Simulation summary

We ran r2SCAN on r2SCAN+rVV10 geometries on a C atom (bonded to 3 H and C; C-C 1.52 Å; one of 2 alike) of intact adsorbed tBuNH2 on 0.25 ML O(fcc)/Ir(111)-(2×2) (surface coverage 0.98 nm⁻²) and found that its Bader charge of C (ground state) is -0.04 e, its Bader charge of C (with the core hole, counting its charge) is -1.12 e and its adsorbate's gain of Bader electrons with the core hole (which overstates the charge transfer) is 0.26. We ran HSE06 on a Cr-on-Zr substitution in monoclinic zirconium(IV) oxide (P2₁/c) (charge +1, spin 1/2, about C1 symmetry, nucleus: O with 1 Cr at 2.03 Å and 3 Zr at 2.18 to 2.55 Å, 2.03 Å from the atom with the most spin) and found that its isotropic ¹⁷O hyperfine coupling a is 3.02 MHz, its axial ¹⁷O hyperfine coupling b (A∥ = a + 2b) is -5.76 MHz, its quadrupole coupling eQVzz/h of ¹⁷O is -3.75 MHz, its field-gradient asymmetry η is 0.04, its net spin on the atom (in its Voronoi cell) is -0.007 electrons and its net s spin on the atom (in its PAW sphere) is -0.001 electrons. When V_As near the HfO₂/GaAs(110) interface (interface 1 (HfO₂ on the upper (110) face of GaAs), 5.0 Å into GaAs, bonded to 4 Ga) is calculated with HSE06 (remark: one site in one model; one charge is only metastable; this method missed its lab check), the vertical level above valence band of GaAs (charge +2 to +1) is 0.50 eV, the relaxation energy after the vertical transition (charge +2 to +1) is 0.81 eV and the mass-weighted displacement ΔQ between the charge states (+2/+1) is 13.1 amu^½ Å. We ran PBEsol on the band of the Si-O stretch of OH bonded to Si (mixed with the bend of OH bonded to Si; motion of the slab's own bonds; 8 modes per cell) at the reacting site before the step O-H* + SiPh(OMe)3 → O-SiPh(OMe)2* + MeOH on α-cristobalite SiO₂(101) slab bearing 4.9 single silanols (≡Si-OH) per square nanometer of surface (lateral cell size 1.6 nm²) (remark: not checked against measurements; rough, from few k-points) and found that its infrared intensity (per cell, summed over both in-plane directions) is 960 km/mol. When an interstitial H atom neighboring substitutional S in elemental silicon (charge 0, spin 1/2, about C3v symmetry, nucleus: Si with 1 H at 1.52 Å and 3 Si at 2.33 Å, 4.53 Å from the atom with the most spin) is calculated with HSE06 (remark: the cell is far too small for this state), the net spin on the atom (in its Voronoi cell) is 0.006 electrons, the net s spin on the atom (in its PAW sphere) is 0.003 electrons and the net p spin on the atom (in its PAW sphere) is 0.001 electrons. We ran r2SCAN on the bcc Mo Σ13 (510)[001] symmetric tilt grain boundary containing Bi (solute concentration at the boundary of 1 atom/0.76 nm²) (remark: not checked against measurements) and found that its free-surface segregation energy from a substitutional site in bulk Mo (negative if bound) (solute at its most stable site on either fracture surface) is -4.76 eV. When a ferroelectric o-phase (Pca21) Hf₀.₅Zr₀.₅O₂ (001) layer between two grounded Ti-terminated TiN (111) contacts (8 cation planes thick, ordered alloy, rock-salt TiN strained to fit the film, abrupt single-domain model, polarization counted from cubic fluorite, with 1/2 N added for each outermost cation at its top interface) is calculated with LDA on r2SCAN+rVV10 geometries (remark: not checked against measurements; a band edge is near the Fermi level in r2SCAN+rVV10, so carriers may spill into the film; electrons in the film probably pin an interface's barrier; such voltages were far off in lab checks, mostly with the wrong sign), the built-in voltage (top electron barrier minus bottom, at zero displacement field) is 0.17 V. When a Pd-on-Al substitution in Ni₂Al₃ (P-3m1) (lowest-energy inequivalent site, rich limits bounded by the elemental phases or spontaneous vacancy formation, competing compounds not considered) is calculated with optB86b-vdW on r2SCAN geometries (remark: not checked against measurements), the solution energy (Ni-rich, Pd from bulk Pd) is -0.19 eV and the solution energy (Al-rich, Pd from bulk Pd) is 0.84 eV. We ran r2SCAN on a Mg-on-Si substitution neighboring a Hf-on-Si substitution in beta-trisilicon tetranitride (P6₃/m) (most stable configuration of each charge state) (remark: not checked against measurements) and found that its lowest principal value of the elastic dipole (positive if it expands the crystal) (charge -2, Fermi level at the valence band top) is 20.7 eV, its middle principal value of the elastic dipole (positive if it expands the crystal) (charge -2, Fermi level at the valence band top) is 35.6 eV and its highest principal value of the elastic dipole (positive if it expands the crystal) (charge -2, Fermi level at the valence band top) is 45.1 eV. We ran r2SCAN on an In atom (bonded to 5 O; 2.85 Å from the defect) at interstitial H (charge -1; as a hydroxyl; nearest metals Zn at 2.5 Å, In at 2.8 Å, In at 3.0 Å, In at 3.1 Å and Zn at 3.2 Å) in amorphous In-Ga-Zn oxide (In:Ga:Zn = 2:1:2) (remark: not checked against measurements; a learned potential made the glass; metals trap two of the electrons, and in HSE06 such forms are almost never as stable as charge +1; without the cell's charged background, about 0.2 eV higher per unit of positive charge; with the core hole its sign may differ) and found that its initial-state In 1s binding-energy shift (relative to its element's mean in the defect-free film) is -0.09 eV and its initial-state In 1s binding-energy shift (relative to the same atom without the defect) is 0.15 eV. When the reaction Ru(hfac)2(CO)2(g) + 12 O3(g) + 5 H2(g) → Ru(s) + 6 CO2(g) + 6 CO(g) + 12 O2(g) + 12 HF(g) (hfac: hexafluoroacetylacetonate) is calculated with optB88-vdW//rev-vdW-DF2 (remark: this method missed its lab check, putting depositions too far uphill), the electronic reaction energy is -40.15 eV, the reaction free energy with each gas at 1 bar (200 °C) is -53.48 eV, the reaction free energy with each gas at 1 bar (300 °C) is -56.29 eV and the reaction free energy with each gas at 1 bar (400 °C) is -59.05 eV. We ran DD-RSH-CAM on Re on Ti's site in rutile TiO2 (P42/mnm) (remark: spin-orbit coupling matters here, and is left out; a charge may not be stable; less sure for a partly filled d or f shell) and found that its transition level above valence band (+1/0) is 2.49 eV and its transition level below conduction band (+1/0) is 1.63 eV.